DFT results

PBEsol+DMFT gives monoclinic AlFeLa₂O₆ in C2/m, no. 12 (remark: not the ground state) a largest long-lived d-shell local moment in the paramagnetic state of 4.682 Bohr magnetons and a largest equal-time local magnetic moment of any d shell of 4.710 Bohr magnetons. PBEsol+DMFT predicts that a (001) slab of monoclinic Mn₂S₄V in C2/m, no. 12 (10.4 Å thick layer) has a largest long-lived d-shell local moment in the paramagnetic state of 4.228 Bohr magnetons and a largest equal-time local magnetic moment of any d shell of 4.309 Bohr magnetons. PBEsol+DMFT gives a (101̄0) slab of rhombohedral CoW in R3̄m, no. 166 (4.6 Å thick layer) a largest long-lived d-shell local moment in the paramagnetic state of 0.435 Bohr magnetons, a largest equal-time local magnetic moment of any d shell of 1.541 Bohr magnetons and a quasiparticle mass enhancement 1/Z of 1.475. PBEsol+DMFT predicts that a (110) slab of orthorhombic GeNi₅ in Cmme, no. 67 (4.0 Å thick layer) has a largest long-lived d-shell local moment in the paramagnetic state of 0.385 Bohr magnetons, a largest equal-time local magnetic moment of any d shell of 1.034 Bohr magnetons and a quasiparticle mass enhancement 1/Z of 2.411. PBEsol+DMFT gives orthorhombic AgRh₂Zn₃ in Cmmm, no. 65 a largest long-lived d-shell local moment in the paramagnetic state of 0.000 Bohr magnetons, a largest equal-time local magnetic moment of any d shell of 1.028 Bohr magnetons and a quasiparticle mass enhancement 1/Z of 1.066. PBEsol+DMFT gives rutile MoO2 in P42/mnm a largest long-lived d-shell local moment in the paramagnetic state of 1.634 Bohr magnetons and a largest equal-time local magnetic moment of any d shell of 2.123 Bohr magnetons. PBEsol+DMFT gives iron substituting for cobalt (Fe_Co) in rhombohedral Co₃GaMg₂ in R3̄m, no. 166 (1 out of 12) a largest long-lived d-shell local moment in the paramagnetic state of 1.976 Bohr magnetons and a largest equal-time local magnetic moment of any d shell of 2.362 Bohr magnetons. PBEsol+DMFT gives Er substituting for Sc (13-fold site) in Sc3Fe4Ge2Si2 in Immm (16.7% Er) (remark: not the ground state) a largest long-lived d-shell local moment in the paramagnetic state of 0.976 Bohr magnetons and a largest equal-time local magnetic moment of any d shell of 1.961 Bohr magnetons.